R3m InGaZnO<sub>4</sub> with Si substituted for 6.25% of the In atoms (7.7×10²⁰ cm⁻³), crystal with Ga and Zn in separate layers, periodic array of neutral dopants, at the undoped r2SCAN lattice, site symmetry 3m by r²SCAN (remark: not checked against measurements) => mean nearest-neighbor distance of Si 1.865 Å, shortest nearest-neighbor distance of Si 1.853 Å, longest nearest-neighbor distance of Si 1.877 Å, displacement of Si from the lattice site 0.01 Å, mean nearest-neighbor distance of the replaced atom in the undoped host 2.188 Å
O at the coincidence interface of Cu(111) with two sheets of graphene, 0.66 nm² per solute atom, 12:13 coincidence of surface unit cells, 16.1° in-plane rotation, strain in graphene of -1.5% and -1.5% by rev-vdW-DF2 (remark: the same calculation in r2SCAN missed its lab check; an idealized interface, with no sites tried inside the graphene) => Rice-Wang change in the work of separation per solute atom (negative if embrittling) (solute on the Cu fracture surface) -0.14 eV
Co at the Σ7 twist grain boundary on the (111) plane of fcc Cu, one segregated atom for every 1.16 nm² of boundary by r²SCAN (remark: this method missed its lab check) => segregation energy from a substitutional site in bulk Cu (negative if bound) (most stable site) 0.00 eV
amorphous HfO2 with 6.7 F per nm², reaction BuSH → SBu* + H* (by S-H scission; BuSH = butanethiol), 1.19 nm² cell by r2SCAN+rVV10 (remark: one patch of a glass that a learned potential made; the slab has a lower form) => length of the new H-O bond in the product 1.03 Å, length of the new S-Hf bond in the product 2.61 Å
Mo(NMe2)4 adsorbed on amorphous SiO2 with 4.1 Si-CH3 per nm², molecular adsorption, coverage 0.69 nm⁻² by RPBE-D3//r2SCAN+rVV10 (remark: not checked against measurements; one small patch, and a learned potential made the glass) => adsorption energy (negative if bound) -0.75 eV
Ta(HCl)(NH)Cl<sub>2</sub>(ads) on nitrogen-terminated ε-TaN(10-11) by rev-vdW-DF2 (remark: this method missed its lab check; some starts fell apart, so it may be short-lived) => formation energy (against Ta(s), HCl(g), NH3(g) and H2(g)) -5.94 eV
CoSi<sub>2</sub>(111) surface reaction of H<sub>2</sub>O* with O* to yield 2 OH* (terminating layer Si) by rev-vdW-DF2 (remark: not checked against measurements) => reaction energy (each species adsorbed separately) -0.93 eV
excess Ru atom in non-crystalline Ru<sub>37</sub>Ta<sub>37</sub>N<sub>26</sub>, initially placed in the largest voids and relaxed, averaged over sites by r²SCAN (remark: a learned potential made the glass) => Bader charge of Ru (at the easiest hop's saddle) -0.32 e, Bader volume of Ru (at the easiest hop's saddle) 17.1 Å³, magnetic moment of Ru (at the easiest hop's saddle) 0.1 μB, distance from Ru to its nearest atom (at the easiest hop's saddle) 2.08 Å